Simulation summary

Task: estimate the HSE12s result for the (110) surface of HfRu2Ge [Fm-3m] (4.4 Å film).
Answer: near-Fermi-level density of states (DOS, window half-width ≈ 0.2 eV) 0.419 states/eV per atom

Task: estimate the DFT (PBEsol) result for the (100) surface of Rh2AgGa2 [P4/mbm] (10.6 Å film).
Answer: near-Fermi-level density of states (DOS, window half-width ≈ 0.2 eV) 0.459 states/eV per atom

Task: estimate the r2SCAN meta-GGA result for a (100)-oriented surface of BaRh₂GaAs [#107] (4.2 Å film).
Answer: near-Fermi-level density of states (DOS, window half-width ≈ 0.2 eV) 0.580 states/eV per atom

Q: What does DFT (PBEsol) give for a (001)-oriented surface of Ni₆AuZn₅ [#10] (12.5 Å film) (remark: doubtful: the cells may differ in a second way, such as a distortion that only some of them made, so their differences needn't come from the stated change)?
A: The near-Fermi-level density of states (DOS, window half-width ≈ 0.2 eV) is 0.473 states/eV per atom.

Q: What does r2SCAN meta-GGA give for the (11-20) surface of TaFeB4 [P6/mmm] (7.7 Å film) (remark: doubtful: the cells may be in different spin or electronic states, so their differences needn't come from the stated change)?
A: The near-Fermi-level density of states (DOS, window half-width ≈ 0.2 eV) is 0.320 states/eV per atom.

Q: What does LDA (VWN) give for a (0001)-oriented slab of Ag₃Sn (about 7 Å thick) (remark: doubtful)?
A: The near-Fermi-level density of states (DOS, window half-width ≈ 0.2 eV) is 0.323 states/eV per atom.

Q: What does HSE06 hybrid DFT give for a (101̄0)-oriented surface of Zr₃Ni₄Si₂ [#189] (10.9 Å film)?
A: The near-Fermi-level density of states (DOS, window half-width ≈ 0.2 eV) is 0.611 states/eV per atom.

Q: What does HISS give for Sc₅Au₄In [#123]?
A: The near-Fermi-level density of states (DOS, window half-width ≈ 0.2 eV) is 0.414 states/eV per atom.

Task: estimate the r2SCAN meta-GGA result for a (110)-oriented surface of Ag₅SF₄ [#87] (11.0 Å film).
Answer: near-Fermi-level density of states (DOS, window half-width ≈ 0.2 eV) 0.422 states/eV per atom

Task: estimate the HSEsol result for a (101)-oriented surface of CoGe₂ [#140] (9.4 Å film).
Answer: near-Fermi-level density of states (DOS, window half-width ≈ 0.2 eV) 0.382 states/eV per atom

Task: estimate the optB88-vdW result for the (001) surface of NbSi [P213] (5.0 Å film).
Answer: near-Fermi-level density of states (DOS, window half-width ≈ 0.2 eV) 0.762 states/eV per atom

Q: What does r²SCAN+rVV10 give for a sheet of TaMoSe3Te [Cm] (2 layers)?
A: The near-Fermi-level density of states (DOS, window half-width ≈ 0.2 eV) is 0.230 states/eV per atom.

Task: estimate the BLYP result for a (100)-oriented surface of Pt₃In [#139] (8.1 Å film).
Answer: near-Fermi-level density of states (DOS, window half-width ≈ 0.2 eV) 0.813 states/eV per atom

Q: What does DFT (PBEsol) give for the (11-20) surface of Ti4GaC2Se [P-6m2] (7.8 Å film)?
A: The near-Fermi-level density of states (DOS, window half-width ≈ 0.2 eV) is 0.671 states/eV per atom.

Task: estimate the DFT (PBEsol) result for a (112̄0)-oriented surface of KPtF₆ [#166] (3.8 Å film).
Answer: near-Fermi-level density of states (DOS, window half-width ≈ 0.2 eV) 1.800 states/eV per atom

Q: What does EV93 give for a (010)-oriented slab of V₃W₃Cr₂ (about 8 Å thick ({110} on the underlying tetragonal axes), with Mo for the outermost V)?
A: The near-Fermi-level density of states (DOS, window half-width ≈ 0.2 eV) is 0.793 states/eV per atom.